Calculated properties

Q: What does HSE06 hybrid DFT give for AgIrSc2(110) (Fm-3m) (9.3 Å film)?
A: The electron work function is 3.74 eV.

Q: What does MACE-MPA-0 (machine-learned potential) give for neutral antisite Zr on the Hf sublattice in ordered Hf0.25Zr0.75 (Pmm2) (32-atom cell, Hf-rich)?
A: The E_f is -0.02 eV.